Computed values

CHC-covered Si-terminated TaSi2(10-12), supercell area of 1.53 nm² by rev-vdW-DF2 (remark: the surface itself rearranges) -> φ (coverage 6.5 nm⁻²) 4.05 eV, average net Bader charge on each adsorbate at 6.5 nm^-2 -2.07 e, φ (coverage 9.2 nm⁻²) 3.98 eV, average net Bader charge on each adsorbate at 9.2 nm^-2 -2.06 e, φ (coverage 11.8 nm⁻²) 3.53 eV, average net Bader charge on each adsorbate at 11.8 nm^-2 -1.64 e
Mo(100) slab, initially bare, with N surface coverage of 5.1 atoms per square nanometre, 0.79 nm² supercell by rev-vdW-DF2//r2SCAN+rVV10 (remark: r2SCAN+rVV10 missed its lab check on level shifts; r2SCAN+rVV10's magnetism here may be an artefact) -> surface work function 3.81 eV, Δφ vs. the unmodified surface -0.54 eV
TiSi2 [Cmcm], suspended (001)-oriented film, 0.53 nm in thickness,, 3 monolayers by RPBE on rescaled r2SCAN geometries (remark: this method missed its lab check on elements' work functions) -> WF 4.32 eV
initially bare Cu(100), after adsorbing 1.0 I per nm², 1.01 nm² cell by r2SCAN+rVV10 (remark: this method missed its lab check on level shifts) -> surface work function 4.54 eV, Δφ vs. the unmodified surface -0.06 eV
atomic Cl adlayer on N/Ti-terminated TiN(100), supercell area of 1.07 nm² by rev-vdW-DF2 -> φ (coverage 7.5 nm⁻²) 6.25 eV, average net Bader charge on each adsorbate at 7.5 nm^-2 -0.49 e, φ (coverage 9.3 nm⁻²) 6.25 eV, average net Bader charge on each adsorbate at 9.3 nm^-2 -0.45 e, φ (coverage 11.2 nm⁻²) 6.03 eV, average net Bader charge on each adsorbate at 11.2 nm^-2 -0.45 e
pseudomorphic titanium on molybdenum (100), 3 atomic layers by r2SCAN+rVV10 (remark: the slab's magnetism may be an artefact) -> workfunction 3.44 eV, minimum first-layer–substrate Mo distance 2.72 Å, surface-layer spin moment per atom, magnitude, from Hirshfeld analysis 0.14 μB, top-layer d-band centroid relative to the Fermi energy 1.14 eV
pseudomorphic aluminum on magnesium (0001), 2 atomic layers by r2SCAN+rVV10 -> workfunction 4.41 eV, minimum first-layer–substrate Mg distance 2.97 Å, surface-layer spin moment per atom, magnitude, from Hirshfeld analysis 0.00 μB
clean W(110) surface, full inhibitor layer of tris(dimethylamino)(methyl)silane (bound by SiMe(NMe2)3 → SiC5H15N2* + C2H6N*), grafting density 1.3 molecules/nm², 1.48 nm² simulation cell by r2SCAN+rVV10 -> work function (WF) 2.82 eV
pseudomorphic gold on niobium (110), 3 atomic layers by r2SCAN+rVV10 -> workfunction 5.23 eV, minimum first-layer–substrate Nb distance 2.81 Å, average Bader charge of the first-layer atoms -0.41 e, surface-layer spin moment per atom, magnitude, from Hirshfeld analysis 0.00 μB, top-layer d-band centroid relative to the Fermi energy -3.51 eV
pseudomorphic rhenium on titanium (0001), 2 atomic layers by r2SCAN+rVV10 (remark: the slab's magnetism may be an artefact) -> workfunction 4.91 eV, minimum first-layer–substrate Ti distance 2.65 Å, surface-layer spin moment per atom, magnitude, from Hirshfeld analysis 0.00 μB, top-layer d-band centroid relative to the Fermi energy -0.48 eV
an adlayer of CHC on Si-terminated Mo3Si(110), 1.35 nm² cell by rev-vdW-DF2 -> φ (coverage 5.9 nm⁻²) 4.35 eV, average net Bader charge on each adsorbate at 5.9 nm^-2 -1.98 e
one Ag adatom on free-standing graphene with a H-saturated four-atom hole (one C and its three neighbours removed), one H per each of 6 edge atoms, adatom at its adsorption site, supercell with 74 sheet atoms by r2SCAN+rVV10 -> work function on the side with the atom 3.99 eV
adlayer of Cp on Si-terminated IrSi(011) (axes b < a < c), supercell area of 1.57 nm² by rev-vdW-DF2 -> φ (coverage 5.1 nm⁻²) 4.27 eV, average net Bader charge on each adsorbate at 5.1 nm^-2 -0.72 e
Cp/CoSi2(110) (Co/Si-terminated), supercell area of 1.21 nm² by rev-vdW-DF2 -> φ (coverage 3.3 nm⁻²) 3.71 eV, average net Bader charge on each adsorbate at 3.3 nm^-2 -1.41 e, φ (coverage 4.1 nm⁻²) 4.19 eV, average net Bader charge on each adsorbate at 4.1 nm^-2 -0.84 e
TiAl [P4/mmm], suspended 0.95 nm diameter [001]-oriented nanowire, indices of the four-atom cell, 18 atoms per repeat, as Al9Ti9 by r2SCAN meta-GGA (remark: this method missed its lab check on elements' work functions; magnetic here, unlike the bulk, perhaps spuriously) -> WF 3.81 eV
Ir adatom on freestanding perfect graphene, biaxially stretched by 6%, adatom at its adsorption site, supercell with 72 sheet atoms by r2SCAN+rVV10 -> work function on the side with the atom 4.49 eV
pseudomorphic zinc on vanadium (110), 3 atomic layers by r2SCAN+rVV10 (remark: the slab's magnetism may be an artefact) -> workfunction 4.51 eV, minimum first-layer–substrate V distance 2.63 Å, average Bader charge of the first-layer atoms -0.24 e, surface-layer spin moment per atom, magnitude, from Hirshfeld analysis 0.00 μB
Al [Fm-3m], suspended 2.11 nm diameter [100]-oriented nanowire, 88 atoms/cell by r2SCAN meta-GGA (remark: this method missed its lab check on elements' work functions) -> WF 4.29 eV
pseudomorphic platinum on silver (110), 1 ML by r2SCAN+rVV10 -> workfunction 5.33 eV, minimum first-layer–substrate Ag distance 2.69 Å, average Bader charge of the first-layer atoms -0.30 e, surface-layer spin moment per atom, magnitude, from Hirshfeld analysis 0.00 μB, top-layer d-band centroid relative to the Fermi energy -1.54 eV
SiH-covered Si-terminated NbSi2(10-12), supercell area of 1.53 nm² by rev-vdW-DF2 -> φ (coverage 5.9 nm⁻²) 4.62 eV, average net Bader charge on each adsorbate at 5.9 nm^-2 -0.15 e, φ (coverage 7.8 nm⁻²) 4.37 eV, average net Bader charge on each adsorbate at 7.8 nm^-2 -0.12 e, φ (coverage 9.8 nm⁻²) 4.41 eV, average net Bader charge on each adsorbate at 9.8 nm^-2 -0.11 e
Ir [Fm-3m], free-standing 0.65 nm diameter [100] nanowire, 9 atoms per repeat by PBEsol on rescaled r2SCAN geometries (remark: this method missed its lab check on elements' work functions) -> WF 4.80 eV
single Ir atom on free-standing ML 1T-TiS2 with a top-bottom S vacancy pair at the shortest possible separation, adatom at its adsorption site, supercell with 46 sheet atoms by r2SCAN+rVV10 -> work function on the side with the atom 5.58 eV
Ru [P63/mmc], suspended (11-20)-oriented film, 0.68 nm in thickness,, 5 monolayers by PBEsol on rescaled r2SCAN geometries (remark: this method missed its lab check on elements' work functions) -> WF 4.56 eV
Ag [Fm-3m], suspended 0.48 nm diameter [110]-oriented nanowire, 3 atoms/cell by PBEsol on rescaled r2SCAN geometries (remark: this method missed its lab check on elements' work functions) -> WF 4.57 eV
an adlayer of Me-amd on Al-terminated RuAl(100), 1.61 nm² cell, Me-amd: N,N'-dimethylacetamidinate by rev-vdW-DF2 -> φ (coverage 0.6 nm⁻²) 2.89 eV, average net Bader charge on each adsorbate at 0.6 nm^-2 -0.99 e, φ (coverage 1.2 nm⁻²) 2.56 eV, average net Bader charge on each adsorbate at 1.2 nm^-2 -1.00 e, φ (coverage 1.9 nm⁻²) 2.26 eV, average net Bader charge on each adsorbate at 1.9 nm^-2 -1.01 e
Br-covered Al3Ta(110) surface with Al termination (atomic Br adlayer), supercell area of 1.4 nm² by rev-vdW-DF2 -> φ (coverage 0.7 nm⁻²) 4.29 eV, average net Bader charge on each adsorbate at 0.7 nm^-2 -0.81 e, φ (coverage 2.9 nm⁻²) 4.83 eV, average net Bader charge on each adsorbate at 2.9 nm^-2 -0.80 e, φ (coverage 4.3 nm⁻²) 5.02 eV, average net Bader charge on each adsorbate at 4.3 nm^-2 -0.79 e
(110) facet of IrAl, Al/Ir-terminated, with adsorbed CO, supercell area of 1.02 nm² by rev-vdW-DF2 -> φ (coverage 1.0 nm⁻²) 5.33 eV, average net Bader charge on each adsorbate at 1.0 nm^-2 -0.19 e, φ (coverage 3.9 nm⁻²) 5.54 eV, average net Bader charge on each adsorbate at 3.9 nm^-2 -0.18 e, φ (coverage 5.9 nm⁻²) 5.51 eV, average net Bader charge on each adsorbate at 5.9 nm^-2 -0.18 e
pseudomorphic iron on vanadium (110), 3 atomic layers by r2SCAN+rVV10 (remark: the program warned about an electronic state; the slab's magnetism may be an artefact) -> workfunction 4.68 eV, minimum first-layer–substrate V distance 2.49 Å, average Bader charge of the first-layer atoms -0.28 e, surface-layer spin moment per atom, magnitude, from Hirshfeld analysis 2.98 μB, top-layer d-band centroid relative to the Fermi energy -1.07 eV
Au [Fm-3m], suspended 0.73 nm diameter [110]-oriented nanowire, 7 atoms/cell by RPBE on rescaled r2SCAN geometries (remark: this method missed its lab check on elements' work functions) -> WF 4.88 eV
Ta [Im-3m], free-standing 1.4 nm thick (110) film, 6 atomic layers by r2SCAN meta-GGA (remark: this method missed its lab check on elements' work functions) -> WF 4.81 eV
an adlayer of atomic N on Si-terminated hexagonal MoSi2(10-11), 1.07 nm² cell by rev-vdW-DF2 (remark: the surface itself rearranges; lies above a mixture of thinner and denser layers in rev-vdW-DF2) -> φ (coverage 5.6 nm⁻²) 4.83 eV, average net Bader charge on each adsorbate at 5.6 nm^-2 -2.07 e, φ (coverage 7.5 nm⁻²) 4.88 eV, average net Bader charge on each adsorbate at 7.5 nm^-2 -2.07 e, φ (coverage 9.4 nm⁻²) 5.12 eV, average net Bader charge on each adsorbate at 9.4 nm^-2 -2.13 e
an adlayer of Cp on Pt(111), 1.29 nm² cell by rev-vdW-DF2 (remark: at best metastable in rev-vdW-DF2; a forced packing, past saturation) -> φ (coverage 3.9 nm⁻²) 3.90 eV, average net Bader charge on each adsorbate at 3.9 nm^-2 -0.09 e